First-principles data

compound	space group	method	remark	mixing energy relative to Mg₃Zn₅O₈ and Cd₃Zn₅O₈ in the Pm structure [meV/atom]
Mg2CdZn5O8	Pm	LDA	doubtful: it includes the strain energy of another functional's geometry	0.572